According to PBEsol, ordered ZnS0.75Se0.25 (P3m1, trigonal) has an enthalpy of formation of -0.77 eV/atom. At the PBEsol level, the (100) surface of LaFe2AsN (Cmcm) (7.7 Å film) (remark: doubtful) shows a surface energy of 1.84 J m⁻². At the HSE06@PBE level, a sheet of MoSeTe (P-3m1, trigonal) (2 layers) shows a CBM depth below vacuum of 4.06 eV. At the PBE level, LiSnSb(1 0 0) surface (Cmc2_1, orthorhombic) (6.4 Å film) (remark: doubtful: it includes the strain energy of another functional's geometry) shows a surface energy of 0.36 J m⁻².